First-principles data

a free-standing (001) film of 6 cation layers cut from antipolar orthorhombic (Pbca) HfO2, indexed on a 10.0 × 5.2 × 5.0 Å cell, bare, doped with 2 Y for Hf and 1 O vacancy per 52 Å² cell, dopants in the outermost cation layer / PBEsol on r²SCAN+rVV10 geometries (remark: not checked against measurements) / solution energy relative to bixbyite Y₂O₃ and monoclinic HfO₂: -0.258 eV per Y / doping-induced change in the vacuum level difference (dopant-side surface minus opposite surface): -1.26 eV
freestanding (111)-oriented Hf₀.₅Zr₀.₅O₂ thin film 6 cation layers thick, cut from the ferroelectric orthorhombic Pca2_1 phase, polar axis c, Hf and Zr in alternate planes, with 1 × (OH⁻ added on the positive face and H⁺ added on the negative face), doped with 2 Y for Hf and 1 O vacancy per 45 Å² cell, dopants in the outermost cation layer at the polarization's positive face / one-shot HSE06 on r²SCAN+rVV10 orbitals and geometries (remark: not checked against measurements; includes a lasting rearrangement of the host) / solution energy relative to bixbyite Y₂O₃ and monoclinic HfO₂: -0.895 eV per Y